First-principles data

* PtSiS in Pmn21: DFT-r2SCAN magnetic moment 0.0 μ_B/atom
* KNa$_{2}$Cu$_{3}$Bi$_{2}$ in R-3m, rhombohedral: DFT-r2SCAN magnetic moment 0.0 μ_B/atom
* ordered Ti$_{2}$Ge$_{0.5}$Si$_{0.5}$N in P-6m2, hexagonal: DFT-r2SCAN magnetic moment 0.0 μ_B/atom
* Ca$_{3}$Au in Pnma, orthorhombic: DFT-r2SCAN magnetic moment 0.0 μ_B/atom
* KP2Pt2Sr in P-3m1, no. 164: r2SCAN+rVV10 magnetic moment 0.0 μ_B/atom
* Sr2Ca2SnSe5 in C2: DFT-r2SCAN magnetic moment 0.0 μ_B/atom
* Cs$_{2}$W$_{2}$O$_{7}$ in P2$_{1}$/c, monoclinic: DFT-r2SCAN magnetic moment 0.0 μ_B/atom
* LaTh$_{2}$ in Immm, orthorhombic: DFT-r2SCAN magnetic moment 0.0 μ_B/atom
* ZrI3 in P63/mcm: r2SCAN+rVV10 magnetic moment 0.0 μ_B/atom
* Ba$_{3}$P$_{4}$ in Fdd2, orthorhombic: r2SCAN+rVV10 magnetic moment 0.0 μ_B/atom
* LiAu3Te2 in R-3m: r2SCAN+rVV10 magnetic moment 0.0 μ_B/atom
* La$_{4}$Ge$_{3}$ in I-43d, cubic: r2SCAN+rVV10 magnetic moment 0.0 μ_B/atom